Computed values

The reaction GeH4(g) → GeH3* + H* (dissociative adsorption) at the two atoms of one dimer (bare Ge and bare Ge) on otherwise H-terminated Si(001)-(2×1) (slab model with a 2.36 nm² lateral cell) was studied in transition-state theory on HSE06-D3(BJ)//r2SCAN+rVV10 (remark: r2SCAN+rVV10 missed its lab check on barriers), where its log10 k_ads→TS (k in s⁻¹) at 800 °C equals 9.6 and its log10 k_ads→TS (k in s⁻¹) at 1000 °C equals 10.0.

a neutral N atom interacting with a neutral Rh atom in vacuum (lowest-energy spin-unrestricted solution found) was studied in scalar-relativistic CCSD(T) (remark: unlike r2SCAN's), where its N↑ − N↓ at 0.6 Å separation equals 0.00, its N↑ − N↓ at 1.4 Å separation equals 0.00 and its N↑ − N↓ at 1.5 Å separation equals 0.00.